First-principles data

LDA predicts that RhAl₅ intermetallic in P4/mmm has a density of states within about 0.2 eV of the Fermi level of 0.353 states/eV per atom.

AM05 gives ThCr2Si2-type SrRh₂As₂ a density of states within about 0.2 eV of the Fermi level of 0.619 states/eV per atom.

optB88-vdW predicts that ZrCu₂Ga intermetallic in Fm3̄m (under uniaxial strain of -2.25% in the [111] direction) has a density of states within about 0.2 eV of the Fermi level of 0.310 states/eV per atom, a mean Fermi velocity of 7.199 10⁵ m/s, an energy relative to the unstrained cell of 4.498 meV/atom and a uniaxial stress, positive in tension of -4.566 GPa.

HSE06 predicts that SrPt₂ZnCd intermetallic in I4̄m2 has a density of states within about 0.2 eV of the Fermi level of 0.315 states/eV per atom.

LAK predicts that CuSnBi intermetallic in P6₃mc (remark: doubtful: it relaxed to a cell whose proportions differ from the given one's by over 8%) has a density of states within about 0.2 eV of the Fermi level of 0.354 states/eV per atom.

N12 predicts that L10 NbIr (-1.6% (110) biaxial strain) has a density of states within about 0.2 eV of the Fermi level of 0.796 states/eV per atom, a mean Fermi velocity of 6.119 10⁵ m/s, an energy relative to the unstrained cell of 8.471 meV/atom and a mean in-plane stress, positive in tension of -5.109 GPa.

optB88-vdW gives the lanthanum aluminum carbide La₂Al₃C in Imm2 a density of states within about 0.2 eV of the Fermi level of 0.534 states/eV per atom.

rev-vdW-DF2 predicts that LaYMn₂Ru₂P₄ in C222 has a density of states within about 0.2 eV of the Fermi level of 0.542 states/eV per atom.

GGA-PBEsol gives the rhodium lithium silicide Rh₂LiSi₂ in P4/mbm (lattice parameters set to Rh₂PdSi₂ values) a density of states within about 0.2 eV of the Fermi level of 0.235 states/eV per atom.

GGA-PBEsol gives GaBNSb in P3m1 a density of states within about 0.2 eV of the Fermi level of 0.138 states/eV per atom, a shear modulus (Hill average) of 64.58 GPa, a Young's modulus (Hill average) of 162.1 GPa, an elastic constant C11 of 212.1 GPa, an elastic constant C12 of 75.76 GPa and an elastic constant C13 of 36.48 GPa.

GGA-PBEsol gives the indium cobalt fluoride InCoF₆ in R3̄ a density of states within about 0.2 eV of the Fermi level of 0.770 states/eV per atom, a spin polarisation near the Fermi level of -100 %, a shear modulus (Hill average) of 26.33 GPa, a Young's modulus (Hill average) of 57.80 GPa, an elastic constant C11 of 50.33 GPa and an elastic constant C12 of -10.41 GPa.

optB88-vdW predicts that HfTiSe2Te2 in P2/m (+1% uniaxial strain along [010]) has a density of states within about 0.2 eV of the Fermi level of 0.284 states/eV per atom, an energy relative to the unstrained cell of 0.552 meV/atom and a uniaxial stress, positive in tension of 0.612 GPa.

r²SCAN+SOC gives the titanium molybdenum sulfide TiMoS₄ in R3m (-2.4% axial strain along [11̄00] at fixed cross-section) a density of states within about 0.2 eV of the Fermi level of 0.229 states/eV per atom.

GGA-PBEsol gives V₄GePN₂ in P6̄m2 a density of states within about 0.2 eV of the Fermi level of 0.684 states/eV per atom, a shear modulus (Hill average) of 107.4 GPa, a Young's modulus (Hill average) of 277.6 GPa, an elastic constant C11 of 337.0 GPa, an elastic constant C12 of 151.2 GPa and an elastic constant C13 of 168.2 GPa.

WC gives D022 TaPd3 in I4/mmm (+1.2% uniaxial strain along [100]) a density of states within about 0.2 eV of the Fermi level of 0.368 states/eV per atom and a mean Fermi velocity of 5.201 10⁵ m/s.

HSE06 predicts that Ta₂AgAl intermetallic in I4/mmm has a density of states within about 0.2 eV of the Fermi level of 0.401 states/eV per atom.

GGA-PBEsol gives CoAu₅ intermetallic in Cmmm (remark: not the ground state) a density of states within about 0.2 eV of the Fermi level of 0.910 states/eV per atom, a spin polarisation near the Fermi level of -68.28 % and a largest spin moment on one atom of 1.803 μB.

GGA-PBEsol predicts that Ta₂VSi₂Ge in Cmmm has a density of states within about 0.2 eV of the Fermi level of 0.542 states/eV per atom, a Drude plasma energy (mean over directions) of 6.102 eV and a resistivity times mean free path, ρλ (mean over directions) of 8.726 10⁻¹⁶ Ω m².

revTPSS gives Ag2CdPbTe4 in I-42m a density of states within about 0.2 eV of the Fermi level of 0.244 states/eV per atom.

MS2 gives alpha-VIr in Cmmm (under uniaxial strain of -1.2% in the [010] direction) a density of states within about 0.2 eV of the Fermi level of 0.511 states/eV per atom and a mean Fermi velocity of 3.048 10⁵ m/s.

r²SCAN+SOC gives La3CuGe3 in Imm2 (-2% biaxial strain in the (001) plane) a density of states within about 0.2 eV of the Fermi level of 0.748 states/eV per atom.

HSE06 predicts that WMo2 in P4/mmm has a density of states within about 0.2 eV of the Fermi level of 0.383 states/eV per atom.

r²SCAN predicts that Ta₂Sn intermetallic in I4/mmm has a density of states within about 0.2 eV of the Fermi level of 0.389 states/eV per atom, a mean Fermi velocity of 5.454 10⁵ m/s, a shear modulus (Hill average) of 90.14 GPa, a Young's modulus (Hill average) of 231.2 GPa, an elastic constant C11 of 260.0 GPa and an elastic constant C12 of 145.6 GPa.

PBEsol+D3(BJ) gives TiSe (titanium monoselenide) in P6₃/mmc (under uniaxial strain of -1% in the [0001] direction) a density of states within about 0.2 eV of the Fermi level of 0.525 states/eV per atom, a mean Fermi velocity of 2.547 10⁵ m/s, an energy relative to the unstrained cell of 1.102 meV/atom and a uniaxial stress, positive in tension of -2.245 GPa.